Computed values

Formula; Case; Method; Remark; Ga 2p3/2 core ionization energy (relative to the vacuum level of the surface with no adsorbate, calibrated using one experimental peak) [eV]
amorphous InGaZnO4 surface with OH at an areal density of 6.9 nm⁻²; "surface Ga atom (bonded to 3 O, and to C of the adsorbate; 1.1 Å below the adsorbate-free surface's top heavy atom) beside intact adsorbed CF2, θ = 0.86 nm⁻²"; PBEsol ΔSCF on r²SCAN+rVV10 geometries; "its lab check passed, but had no case like this; one small patch, and a learned potential made the glass; the surface is metastable, as it has a lower form; its calibration, in a metal, may not carry over; a bond of the surface opens"; 1121.90